Simulation summary

| compound | symmetry | functional | bulk modulus [GPa] |
|---|---|---|---|
| CuAu2Pt | Cmmm | EAM (force field) | 183 |